Computed values

| formula | space group | theory | electron m* at 14° relative to the a–b plane normal [m0] | electron effective mass along the b axis [m0] | electron effective mass along a direction 14° from [100] [m0] |
|---|---|---|---|---|---|
| TlCuRhCl$_6$ | C2 | r2SCAN+rVV10 | 2.6 | 6.7 | 10 |